4H-SiC [P63mc], Au on Si's site, on the hexagonal site of Si, net spin 2 μB at charge +1 and 3 μB at charge 0
functional: HISS
mass-weighted displacement ΔQ between the charge states (+1/0): 0.69 amu^½ Å
largest displacement of an atom between the charge states (+1/0): 0.06 Å

aqueous cleavage of the Si-O bond of SiH2(SiH3)-OH (a cluster model of silicon) by HF2⁻, 3 further explicit waters, etchant at 1 mol/L, associative path
functional: ωB97M-V/C-PCM//B3LYP-D4
remark: this method missed its lab check; the change with temperature is unreliable
log10 of the Eyring rate per bond in s⁻¹ (80 °C, 1 mol/L of etchant): 2.8

crystalline Si3Ge (P-4m2) with 7.5×10²⁰ cm⁻³ of Te impurities at 6.25% Ge-site occupancy, ordered alloy, periodic array of neutral dopants, at the undoped r2SCAN lattice, no spin-orbit coupling
functional: TASK on r2SCAN geometries
remark: not checked against measurements; the sampled k-points may miss some valleys
Fermi level above the conduction band edge (undoped host with as many electrons in jellium): 0.623 eV

amorphous InGaZnO4, Ga atom (bonded to 4 O; 3.76 Å from the defect) at an O vacancy holding one H (charge +1; as H on metal; the missing O was bonded to 2 Ga and 1 Zn; nearest metals Ga at 1.9 Å, Zn at 2.4 Å, Ga at 2.9 Å, Ga at 3.0 Å and In at 3.5 Å)
functional: HSE06 on r2SCAN geometries
remark: such values missed their lab check; a learned potential made the glass
quadrupole coupling C_Q of ⁷¹Ga: 14.8 MHz

amorphous SiO2 with 4.1 OH groups/nm², C atom (in C2H6NSi; bonded to 2 H, N and Si) of the adsorbed product of the step O-SiH(NMe2)2* → O-SiH(NMeCH2)* + HNMe2 (earlier: SiH(NMe2)3 binds at O-H and loses NMe2 as HNMe2), coverage 0.69 per nm²
functional: r2SCAN ΔSCF on r2SCAN+rVV10 geometries
remark: its lab check passed, but had no case like this; one small patch, and a learned potential made the glass; the surface is metastable, as it has a lower form; the product may have lower forms
core-level C 1s binding energy (from the vacuum level of the adsorbate-free surface, calibrated to one measured line): 290.83 eV

Mo [Im-3m, no. 229], randomly placed Al atoms on Mo sites, 3.0 per 100 lattice sites
functional: DFT (PBEsol)
density: 10.3 g/cm³
volume change from the perfect crystal with as many sites (uncertain by 0.5 points or more): -0.2 %

two-atom system of uncharged Ge and Lu in free space, lowest electronic state found, relative to the separate atoms
functional: scalar-relativistic MP2
remark: not checked against measurements
interaction energy (1 Å apart): 172.6 eV
interaction energy (1.1 Å apart): 109.3 eV
interaction energy (1.2 Å apart): 69.40 eV
interaction energy (1.3 Å apart): 44.21 eV
interaction energy (1.4 Å apart): 28.18 eV
interaction energy (1.5 Å apart): 17.88 eV

Cu(hfac) adsorbed on Cu(111), hfac: hexafluoroacetylacetonate
functional: RPBE//rev-vdW-DF2
remark: the same calculation in rev-vdW-DF2 missed its lab check
formation energy (against Cu(s), H2O(g), CH4(g), HF(g) and H2(g)): 11.77 eV